Calculated properties

Formula  Symmetry  Theory  Result
RuCo₃  I4/mmm, no. 139  r2SCAN meta-GGA  mean Bader charge on cobalt atoms 0.12 e; mean Bader charge on ruthenium atoms -0.37 e
Hf₆N  P-31m, no. 162  r2SCAN meta-GGA  mean Bader charge on hafnium atoms 0.33 e; mean Bader charge on nitrogen atoms -2.00 e
AuCu₂Ti₂  P4/mbm, no. 127  r2SCAN meta-GGA  mean Bader charge on titanium atoms 1.48 e; mean Bader charge on copper atoms -0.89 e; mean Bader charge on gold atoms -1.18 e
ScPd₃O₆  Cmmm, no. 65  r2SCAN meta-GGA  mean Bader charge on palladium atoms 1.23 e; mean Bader charge on scandium atoms 2.15 e; mean Bader charge on oxygen atoms -0.97 e
Ga₇Ag₅Sr  Imm2, no. 44  r2SCAN meta-GGA  mean Bader charge on strontium atoms 1.37 e; mean Bader charge on silver atoms -0.30 e; mean Bader charge on gallium atoms 0.02 e
CdAuEu  Pnma, no. 62  r2SCAN meta-GGA  mean Bader charge on europium atoms 1.32 e; mean Bader charge on gold atoms -1.27 e; mean Bader charge on cadmium atoms -0.06 e
Cd₄KAsP₂  R-3m, no. 166  r2SCAN+rVV10  mean Bader charge on potassium atoms 0.78 e; mean Bader charge on cadmium atoms 0.56 e; mean Bader charge on arsenic atoms -0.99 e; mean Bader charge on phosphorus atoms -1.02 e
Al₁₄Mg₃O₂₄  Cm, no. 8  r2SCAN meta-GGA  mean Bader charge on magnesium atoms 1.75 e; mean Bader charge on aluminum atoms 2.58 e; mean Bader charge on oxygen atoms -1.73 e
TaTi  P4/mmm, no. 123  r2SCAN meta-GGA  mean Bader charge on titanium atoms 0.71 e; mean Bader charge on tantalum atoms -0.71 e
CuNi₄Y₂As₃  P-4m2, no. 115  r2SCAN meta-GGA  mean Bader charge on yttrium atoms 1.76 e; mean Bader charge on nickel atoms -0.26 e; mean Bader charge on copper atoms -0.18 e; mean Bader charge on arsenic atoms -0.77 e
C₁₆H₁₃Cl₂FN₂OS  P-1, no. 2  r2SCAN+rVV10  mean Bader charge on carbon atoms 0.17 e; mean Bader charge on hydrogen atoms 0.07 e; mean Bader charge on oxygen atoms -1.23 e; mean Bader charge on nitrogen atoms -0.80 e; mean Bader charge on sulfur atoms 0.23 e; mean Bader charge on chlorine atoms -0.21 e
Ta₂GeC  R3m, no. 160  r2SCAN meta-GGA  mean Bader charge on tantalum atoms 1.46 e; mean Bader charge on germanium atoms -0.94 e; mean Bader charge on carbon atoms -1.98 e